DFT results

V at the Σ19 (116)[1-10] STGB in bcc Mo (solute on the Mo site 1.9 Å away from the interface plane, boundary area of 0.61 nm² per solute atom) was studied in r²SCAN (remark: this method missed its lab check), where its segregation energy from a substitutional site in bulk Mo (negative if bound) equals 0.03 eV.